Calculated properties

Within rev-vdW-DF2, Al(N(CH3)2)2(EtCp) adsorbed on Al-terminated RuAl(100) (remark: this method missed its lab check on binding energies) is found to have a Gibbs adsorption energy within the harmonic approximation at 200 °C and 10 Pa of -1.56 eV, a Gibbs adsorption energy within the harmonic approximation at 300 °C and 10 Pa of -1.19 eV and a Gibbs adsorption energy within the harmonic approximation at 400 °C and 10 Pa of -0.82 eV.
anion fragmentation (SnCl3(O2CH)⁻ → SnCl3 + O2CH⁻, gas phase) was studied in ωB97M-V//ωB97X-D3(BJ) (remark: not checked against measurements), where its fragmentation energy at 0 K equals 2.55 eV.
Within rev-vdW-DF2, CH3CH(CH3)CH3 surface species on an Al3Ta(110) slab with aluminum termination is found to have a change in zero-point energy upon adsorption of 0.01 eV, an adsorbate net charge from Bader charge analysis of -0.08 e, an adsorption-induced work function change at a coverage of one adsorbate per 1.4 nm² of -0.06 eV and a highest-frequency harmonic mode of the adsorbate of 2992 cm^-1.
an adlayer of TiCp on Si-terminated TiSi(210) (axes b < c < a) (0.97 nm² cell) was studied in r2SCAN+rVV10//rev-vdW-DF2 (remark: not checked against measurements; the program warned about an electronic state), where its adsorbate formation energy averaged over the layer, 3.1 nm⁻², with chemical potentials set by Ti(s), CH4(g) and H2(g) equals 4.66 eV.
Within transition-state theory on ωB97M-V//r2SCAN+rVV10 with a CCSD(T) cluster correction, the reaction Ge-H* + SiCl4 → Ge-SiCl3* + HCl (ligand exchange on a hydrogen-ended surface) on Ge(100)-(2×1) with H-Ge-Ge-H surface dimers (1.28 nm² cell) (remark: not checked against measurements) is found to have a common logarithm of the barrier-crossing frequency per free site, in s⁻¹, from the gas at 1 Torr and 100 °C of -20.7, a common logarithm of the barrier-crossing frequency per free site, in s⁻¹, from the gas at 1 Torr and 200 °C of -15.8, a common logarithm of the barrier-crossing frequency per free site, in s⁻¹, from the gas at 1 Torr and 300 °C of -12.6, a common logarithm of the barrier-crossing frequency per free site, in s⁻¹, from the gas at 1 Torr and 400 °C of -10.3, a log₁₀ of the first-order rate constant for reaction from the adsorbed state, in s⁻¹, at 100 °C of -14.8 and a log₁₀ of the first-order rate constant for reaction from the adsorbed state, in s⁻¹, at 200 °C of -8.9.
Within HSE06-D3(BJ)//r2SCAN+rVV10, the reaction Al* + F* + iPrOH(g) → Al(OiPr)* + HF(g) at a top Al atom (originally bonded to 3 O and 3 F) on fluorinated α-Al2O3 (0001) surface with an F coverage of 15.3 nm⁻² (1.37 nm² cell) (remark: not checked against measurements) is found to have an energy of reaction for ligand uptake of 0.15 eV.
barium-doped ZrO2 in the polar Pca2_1 phase, Ba on 3.12% of cation sites with compensating V_O on 1.56% of O sites ((111) film at +1% biaxial strain, one quasi-random Zr31BaO63 cell, single domain, axis 1 the long one and 3 along the polarization as counted from fluorite) was studied in LDA (remark: not checked against measurements), where its stiffness coefficient C11 equals 358 GPa, its stiffness coefficient C22 equals 352 GPa, its stiffness coefficient C33 equals 350 GPa, its stiffness coefficient C23 equals 117 GPa, its stiffness coefficient C13 equals 112 GPa and its stiffness coefficient C12 equals 139 GPa.
the isolated neutral Ag–Ir diatomic system (lowest electronic state found, relative to the separate atoms) was studied in scalar-relativistic Hartree-Fock (remark: not checked against measurements), where its interatomic potential at 0.9 Å equals 436.4 eV and its interatomic potential at 1 Å equals 269.3 eV.
Within optB88-vdW//rev-vdW-DF2, the reaction C2H2* → 2 CH* on Ni-terminated δ-Ni2Si(100) (axes b < a < c) (remark: the same calculation in rev-vdW-DF2 missed its lab check; the saddle has no imaginary mode on a rigid slab; the surface itself rearranges; the barrier may be too low, as DFT didn't follow the whole path) is found to have a forward activation barrier from the adsorbed reactant of 1.59 eV and a saddle-point energy with respect to the gaseous reactant of -0.38 eV.
AlN(10-10) with one OH on each top Al and one H on each top N, with adsorbed SiCl4 (coverage 1.08 per nm², reacted: split into SiCl3 (on O) and Cl (unbound), 1 Si-Cl bond opened) was studied in HSE06-D3//r2SCAN+rVV10 (remark: not checked against measurements; the surface is metastable, as it has a lower form; other products may be lower), where its ΔE_ads, reactive, from the gas phase (exothermic < 0) equals -1.65 eV.
Within rev-vdW-DF2, Ti(NH2)Cl3* dissociation into TiCl3* and NH2* on the N/Ti-terminated TiN(100) surface is found to have a Ti–N distance in the transition state, breaking bond of 4.20 Å, a magnitude of the TS imaginary frequency with the slab atoms held fixed of 77 cm^-1, a q_Bader(ads) at the TS of -0.92 e and a change in forward activation energy on including zero-point energy of -0.06 eV.
An O atom (bonded to 3 In and 1 Ga; 2.72 Å from the defect) at an O vacancy (charge +2; the missing O was bonded to 2 Ga and 3 Zn; nearest metals Zn at 2.1 Å, Ga at 2.2 Å, Zn at 2.4 Å, Zn at 2.4 Å and Ga at 2.8 Å) in a-InGaZnO4 (low density, 5.53 g/cc) was studied in r2SCAN (remark: not checked against measurements; a learned potential made the glass; includes a lasting rearrangement of the glass; without the cell's charged background, about 0.2 eV higher per unit of positive charge; with the core hole its sign may differ), where its initial-state ΔBE(O 1s) vs. the O mean in the defect-free film equals 0.12 eV and its initial-state O 1s core-level binding energy shift relative to the same atom in the defect-free structure equals -0.51 eV.